According to optB88-vdW//rev-vdW-DF2, the step from cyclo[C(CHCH3)CH(O)CHCHCH]* and O* (initial state) to cyclo[C(CHCH2)CH(O)CHCHCH]* and OH* (final state) on the Rh(100) facet (remark: the same calculation in rev-vdW-DF2 missed its lab check) has an E_TS − E_IS, with the reactants adsorbed separately as the initial state of 1.03 eV.
At the optB88-vdW//rev-vdW-DF2 level, the reaction Co(iPr-amd)2* + O* → Co(iPr-amd)* + CH3CH(CH3)NC(CH3)(O)NCH(CH3)CH3* on Co(0001) (iPr-amd: N,N'-diisopropylacetamidinate) (remark: the same calculation in rev-vdW-DF2 missed its lab check; close to its periodic image, so may depend on the cell's size; the barrier may be too low, as DFT didn't follow the whole path; the barrier may be far too high, as the path may not begin at the reactant's lowest pose; only an estimate, as no saddle converged) shows an E_TS − E_IS, with the reactants adsorbed separately as the initial state of 2.55 eV.
At the RPBE//rev-vdW-DF2 level, the surface reaction BH3(ads) + F(ads) → BH2(ads) + HF(ads) on Ru(0001) bearing 11.8 preadsorbed F per nm² (1.02 nm² surface supercell) (remark: only an estimate, as no saddle converged) shows an E_TS − E_IS, with the reactants adsorbed separately as the initial state of 1.85 eV.
According to rev-vdW-DF2, the reaction Al(N(CH3)2)* + H* → Al* + HN(CH3)2* on Al/Cu-terminated θ-CuAl2(101) (remark: this method missed its lab check; the saddle is only one stage's, and another may be higher; DFT didn't follow the whole path) has an E_TS − E_IS, with the reactants adsorbed separately as the initial state of 1.37 eV.
According to optB88-vdW//rev-vdW-DF2, the reaction MoHCp(CO)3* + O* → MoHCp(CO)2* + CO2* on Mo(110) precovered with 11.4 O per nm² (1.75 nm² surface supercell) (remark: the same calculation in rev-vdW-DF2 missed its lab check on clean surfaces' barriers; a bond is so stretched that an adsorbate may be little more than its pieces; it may split as it lands; the layer rearranges into a lower form than its reference; the layer has a lower arrangement that the search missed; the barrier may be far too high, as the path may not begin at the reactant's lowest pose; the layer rearranges into a higher form than its reference, and a lower one may exist) has an E_TS − E_IS, with the reactants adsorbed separately as the initial state of 2.61 eV.
According to RPBE//rev-vdW-DF2, the reaction Al(C2H5)3Cl* + TiCpCl2* → Ti(C2H5)CpCl2* + Al(C2H5)2Cl* on Al-terminated Al3Ti(110) (remark: only an estimate, as no saddle converged) has an E_TS − E_IS, with the reactants adsorbed separately as the initial state of 1.71 eV.
At the rev-vdW-DF2 level, the reaction Ni(tmeda)Cl2* + Al(CH3)2Cl* → Ni(tmeda)Cl* + Al(CH3)2Cl2* on Al-terminated Ni2Al3(10-11) (tmeda: tetramethylethylenediamine) (remark: this method missed its lab check; only an estimate, as no saddle converged; further bonds break past the saddle) shows an E_TS − E_IS, with the reactants adsorbed separately as the initial state of 0.38 eV.
According to RPBE//rev-vdW-DF2, the reaction Mo(N(CH3)2)* + H* → Mo* + HN(CH3)2* on Mo/Si-terminated tetragonal MoSi2(110) (remark: the saddle is only one stage's, and another may be higher; DFT didn't follow the whole path) has an E_TS − E_IS, with the reactants adsorbed separately as the initial state of 1.04 eV.
According to rev-vdW-DF2, the reaction RuCl4* + H* → RuCl3* + HCl* on Al-terminated RuAl(100) precovered with 16.7 H per nm² (1.07 nm² cell) (remark: this method missed its lab check on clean surfaces' barriers; the layer rearranges into a higher form than its reference, and a lower one may exist; it may split as it lands; the barrier may be too high, as the path starts above the reactants' lowest state; only an estimate, as no saddle converged; further bonds break past the saddle) has an E_TS − E_IS, with the reactants adsorbed separately as the initial state of 4.09 eV.
At the r2SCAN+rVV10//rev-vdW-DF2 level, the reaction Pt(CH3)2(cod)* + O* → Pt(cyclo[CH2CH2CHCHCH2CHCHCH])(CH3)2* + OH* on Pt(111) (cod: 1,5-cyclooctadiene) (remark: the same calculation in rev-vdW-DF2 missed its lab check) shows an E_TS − E_IS, with the reactants adsorbed separately as the initial state of 1.12 eV.
According to r2SCAN+rVV10//rev-vdW-DF2, the surface step CF3C(O)2CHC(CF3)O* + O* → CF3C(O)2CC(CF3)O* + OH* on the (100) face of iridium (remark: the same calculation in rev-vdW-DF2 missed its lab check) has an E_TS − E_IS, with the reactants adsorbed separately as the initial state of 1.23 eV.
At the optB88-vdW//rev-vdW-DF2 level, NH* + O* → OH* + N* on an Si/Ti-terminated Ti5Si3(0001) slab (remark: the same calculation in rev-vdW-DF2 missed its lab check; the program warned about an electronic state; an adsorbed atom has sunk below the surface; a much lower path may exist) shows an E_TS − E_IS, with the reactants adsorbed separately as the initial state of 3.48 eV.
According to r2SCAN+rVV10//rev-vdW-DF2, the reaction Zr(CH3)2Cp2* + H* → Zr(CH3)Cp2* + CH4* on Si-terminated ZrSi2(021) (axes c < a < b) (remark: the same calculation in rev-vdW-DF2 missed its lab check) has an E_TS − E_IS, with the reactants adsorbed separately as the initial state of 1.48 eV.
At the rev-vdW-DF2 level, the reaction Ta(NH2)Cp2* + H* → Ta(NH2)(Cp)* + CpH* on N-terminated ε-TaN(10-11) (remark: this method missed its lab check; only an estimate, as no saddle converged) shows an E_TS − E_IS, with the reactants adsorbed separately as the initial state of 1.75 eV.
At the optB88-vdW//rev-vdW-DF2 level, ZrCl4* + AlCl3* → AlCl4* + ZrCl3* on the Al-terminated (110) surface of D0₂₃ ZrAl3 (remark: the same calculation in rev-vdW-DF2 missed its lab check; a much lower path may exist; further bonds break past the saddle) shows an E_TS − E_IS, with the reactants adsorbed separately as the initial state of 1.89 eV.
According to RPBE//rev-vdW-DF2, Co(N,N,N',N'-tetramethylethylenediamine)Cl2* + SiCl3* → Co(N,N,N',N'-tetramethylethylenediamine)Cl* + SiCl4* on Co/Si-terminated CoSi2(110) (tmeda: tetramethylethylenediamine) (remark: a lower minimum lies just before the saddle; only an estimate, as no saddle converged; further bonds break past the saddle) has an E_TS − E_IS, with the reactants adsorbed separately as the initial state of 0.17 eV.